Simulation summary

the Ti3C2Cl2/ML BiOCl contact was studied in r²SCAN+rVV10, where its unrelaxed work of adhesion equals 0.231 J m⁻², its monolayer–substrate separation equals 3.16 Å, its work function Φ of the contact equals 4.51 eV and its shift of the vacuum level caused by the 2D overlayer equals 0.0834 eV.
Within r²SCAN+rVV10, monolayer MoSe2 on Ta(100) (remark: the sheet didn't stay whole) is found to have an unrelaxed work of adhesion of 3.17 J m⁻², a monolayer–substrate separation of 2.06 Å, a work function Φ of the contact of 3.94 eV and a shift of the vacuum level caused by the 2D overlayer of 0.603 eV.